* a-GaZnO (Ga:Zn = 2:1), O atom (bonded to 1 Ga and 2 Zn; 2.94 Å from the defect) at an O vacancy (charge +2; the missing O was bonded to 2 Ga and 1 Zn; nearest metals Ga at 1.9 Å, Ga at 2.2 Å, Zn at 2.5 Å, Ga at 3.4 Å and Ga at 3.5 Å): HSE06 on r2SCAN geometries (remark: such values missed their lab check; a learned potential made the glass) nuclear quadrupole coupling constant C_Q of ¹⁷O 5.47 MHz
* a-GaZnO (Ga:Zn = 5:1), O atom (bonded to 3 Ga at 1.82 to 1.93 Å) (the higher in coupling of 2 such), sample 3, generated by quenching, no defect introduced: LAK on r2SCAN geometries (remark: such values missed their lab check; a learned potential made the glass) nuclear quadrupole coupling constant C_Q of ¹⁷O 5.30 MHz
* a-InZnO (In:Zn = 1:2), O atom (bonded to 1 In and 3 Zn; 2.86 Å from the defect) at an O vacancy (charge 0; the missing O was bonded to 2 In and 2 Zn; nearest metals Zn at 1.5 Å, Zn at 1.6 Å, In at 2.3 Å, In at 2.6 Å and Zn at 2.9 Å): HSE06 on r2SCAN geometries (remark: such values missed their lab check; a learned potential made the glass) nuclear quadrupole coupling constant C_Q of ¹⁷O -2.68 MHz
* amorphous In-Ga-Zn-O (In:Ga:Zn = 2:3:1), O atom (bonded to 1 In, 2 Ga and 1 Zn at 1.88 to 2.13 Å), sample 5, generated by quenching, no defect introduced: r2SCAN with semicore states (remark: such values missed their lab check; a learned potential made the glass) nuclear quadrupole coupling constant C_Q of ¹⁷O -2.17 MHz